DD-RSH-CAM predicts that ordered YSc0.5In0.5N2 (space group Pmmm, #47) (at 10 GPa) has a calculated minimum vertical band gap of 1.729 eV.

OFR2 predicts that ScAu4Al (space group F-43m, #216) has a heat of formation of -0.23 eV/atom.

r2SCAN+rVV10 gives CrGa2S4 (space group P-3m1) a net magnetization of 0.55 μB/atom.

PET-OMAD-S (machine-learned potential) predicts that TaPt (space group Pmma, #51) has a bulk elastic modulus of 253 GPa.

MACE-MPA-0 (machine-learned potential) gives Hg4CdSe4Te (space group Imm2) a volume per atom of 32.2 Å³/atom.

r2SCAN gives MoTaNb2W4 (space group C2/m, #12) a mass density of 15.07 g/cm³, an average nearest-neighbor distance of 2.763 Å, an a-axis lattice constant of 5.546 Å, a lattice constant b of 9.107 Å, a lattice constant c of 5.536 Å and a lattice parameter β (conventional cell) of 109.3 degrees.

r2SCAN predicts that Fr2AsCl5 (space group I4mm, #107) has a total (electronic + ionic) dielectric constant of 6.7.

WC predicts that NbTiC2 (space group Pmmn) has a density of states N(E) averaged over approximately EF ± 0.2 eV of 0.323 states/eV per atom.

HSE06 gives HfW2C3 (space group P-3m1) a calculated electronic band gap of 0.00 eV.

HSE06 predicts that Y2AgAuTe (space group P-6m2, #187) (at 3 GPa) has a calculated electronic band gap of 0.00 eV.

r2SCAN gives Mg2Sc6O (space group Fm-3m, #225) an isotropic Poisson ratio (VRH) of 0.228, a polycrystalline longitudinal elastic wave velocity vl of 6.508 km/s, a transverse elastic wave velocity in the polycrystal of 3.863 km/s and a Debye temperature derived from elastic moduli of 461.9 K.

HSE06+D3 gives MgSe (space group P4/nmm, #129) a calculated electronic band gap of 3.04 eV. As measured, MgSe (zinc blende, F-43m) has a band gap of 4.05 eV (300 K).

PBEsol+SOC gives Ni2In-type Co2Ge a density of states N(E) averaged over approximately EF ± 0.2 eV of 1.071 states/eV per atom.

r2SCAN predicts that CaGa2SiN4 (space group I-42m, #121) (at 3 GPa) has a calculated electronic band gap of 2.38 eV.

PBEsol gives BaAgAuF6 (space group C2, #5) (+6.75% shear strain between [001] and [010]) a calculated electronic band gap of 0.45 eV.

PBEsol gives ordered Sc0.5In0.5N (space group R3m, #160) (-1% biaxial strain in the (0001) plane) a min. optical phonon freq. at Γ (imag. as negative) of 101.6 cm⁻¹, an average κL at 300 K of 61.04 W/(m·K), a κ_lat ⊥ c at 300 K of 73.17 W/(m·K), a c-axis lattice thermal conductivity at 300 K of 36.76 W/(m·K) and an average κL at 300 K (isotopically pure) of 61.34 W/(m·K).